When a surface Al atom (bonded to 6 Ni and 2 Al, and to O of the adsorbate; 0.2 Å above the adsorbate-free surface's top heavy atom) beside intact adsorbed WOCl4 on bare NiAl(110) surface (coverage = 1.08/nm2) is calculated with r2SCAN ΔSCF on r2SCAN+rVV10 geometries (remark: its lab check passed, but had no case like this; partly dissociated, with a bond stretched by over 18%; its calibration, in a metal, may not carry over), the core-level Al 2p3/2 binding energy (from the Fermi level, calibrated to one measured line) is 72.90 eV.

We ran RPBE//rev-vdW-DF2 on Ni(111) with adsorbed SiHC(CH3)(NCH3)2 (remark: the same calculation in rev-vdW-DF2 missed its lab check; some starts fell apart, so it may be short-lived) and found that its formation energy (against CH4(g), NH3(g), SiH4(g) and H2(g)) is 6.48 eV.